Simulation summary

| Crystal | Symmetry | Functional | Work function [eV] |
|---|---|---|---|
| tetragonal Y2BC2 (001) surface | I4/mmm, No. 139 | r2SCAN | 3.09 |